Formula, Space group, Theory, Result
Hf4C3N, Cmmm, TM, formation energy from the elements -1.34 eV/atom
HgOSbSe, C2, GGA-PBEsol, ρ_calc 8.227 g/cm³; average nearest-neighbour interatomic distance 2.331 angstrom; unit-cell edge length a 5.421 angstrom; unit cell dimension b 5.466 angstrom; cell parameter along the c axis 11.64 angstrom; lattice parameter β (conventional cell) 102.5 deg